Within HSE06, Bi substituting for Sb in RbKNaSb (P-3m1) (1 in 8) is found to have a lattice constant a of 5.687 Å, a lattice constant c of 11.42 Å, a mean distance from the doped site to its 11 nearest neighbours of 3.677 Å and a change in volume per atom of 0.651 %.
Within AM05, LaPdAlGaGe (C2) is found to have a theoretical band gap of 0.00 eV.
Within PBEsol+DMFT, TiZr2Ge2 (P4/mbm) is found to have a largest lasting moment of a d shell in the paramagnet of 0.460 μB, a largest instantaneous moment of a d shell of 1.672 μB and a mass enhancement of the quasiparticles of 1.228.
The (11-20) surface of Al4PAs3 (P3m1) (4.0 Å film) was studied in r²SCAN, where its electron affinity equals 3.60 eV.
Within r2SCAN+D3(BJ), a neutral missing Y atom (site 1 of 2) in InScY2N4 (C2/m) (32-atom supercell, referenced to the pure elements) is found to have a formation energy of 9.99 eV.
Al5P3As2 (Cm) was studied in mBEEF, where its theoretical band gap equals 2.04 eV.
Within HSE06, a (10-10)-oriented Zr3C2N surface (P-3m1) (8.5 Å thick film) (remark: doubtful: it includes the strain energy of another functional's geometry) is found to have a surface energy of 3.93 J/m2.
a (110)-oriented Cu2NiCo2 surface (I4mm) (3.5 Å thick film) was studied in vdW-DF-cx, where its net magnetic moment equals 0.83 μB/atom.
Within HSE06, the (010) surface of In2PSb (Cm) (4.4 Å film) is found to have an electron affinity of 3.35 eV.
Within SevenNet-l3i5 (machine-learned potential), a neutral missing Pd atom (site 5 of 7) in BiPd14Pt (Amm2) (32-atom supercell, referenced to the pure elements) is found to have a formation energy of 1.13 eV.
Within BEEF-vdW, a (11-20)-oriented ZrHfB4 surface (P6/mmm) (7.9 Å thick film) is found to have a density of states within about 0.2 eV of the Fermi level of 0.448 states/eV per atom.
In the lab, undoped SrHfO3 (cubic perovskite, Pm-3m) shows a band gap of 6.1 eV. Within RS-DDH, Rb substituting for Sr in tetragonal SrHfO3 (I4/mcm) (1 in 8) (remark: doubtful: the k-mesh, or the interpolation on it, may be too coarse) is found to have a theoretical widest gap near the Fermi level of 5.683 eV.
A neutral missing Mo atom (next to 12 Fe, 3 Mo and 1 W) in Fe8Mo3W (P3m1) (36-atom supercell, referenced to the pure elements) was studied in PBEsol (remark: doubtful), where its formation energy equals 3.79 eV.
A Ge-for-B substitution in Be2H4BNO3F2 (R3) (1 of 4 replaced) was studied in r2SCAN+D3(BJ), where its net spin moment of the cell equals 1 μB and its largest spin moment on one atom equals 0.149 μB.
Within HSE06, a (100)-oriented Pd2YGe2 surface (I4/mmm) (6.3 Å thick film) is found to have a density of states within about 0.2 eV of the Fermi level of 0.647 states/eV per atom.
Ni3PdGeSi3 (R3) was studied in OFR2, where its density of states within about 0.4 eV of the Fermi level equals 0.399 states/eV per atom.
Within LDA, Rh2ZnSn4 (R-3m) is found to have a density of states within about 0.4 eV of the Fermi level of 0.451 states/eV per atom.
a (001)-oriented TlPO3 surface (P21/c) (12.1 Å thick film) was studied in HSE12s, where its theoretical smallest direct gap equals 5.291 eV.
Within HSE06, HfCo2Ga (P63/mmc) is found to have a density of states within about 0.4 eV of the Fermi level of 0.568 states/eV per atom, a shear modulus (Hill average) of 66.19 GPa, a Young's modulus (Hill average) of 176.9 GPa, an elastic constant C11 of 259.7 GPa, an elastic constant C12 of 150.6 GPa and an elastic constant C13 of 130.5 GPa.
Within PBEsol, Dy substituting for Lu in scheelite-type LuVO4 (I41/a) (12.5% Dy) is found to have a net spin moment of the cell of 5 μB and a largest spin moment on one atom of 4.873 μB.
Within HSE06, Ni2Pd6FeMn7 (C2) (remark: not the ground state) is found to have a theoretical band gap of 0.00 eV.
Within PBEsol, a (110)-oriented Ni5Ge surface (Cmme) (8.1 Å thick film) is found to have a surface energy of 1.97 J/m2.
Within PBEsol, a (001)-oriented NaCl-type NpN surface (9.6 Å thick film) is found to have a work function of 2.54 eV.
Ta6NbCo6 (R-3m) was studied in HSEsol, where its density of states within about 0.4 eV of the Fermi level equals 0.680 states/eV per atom.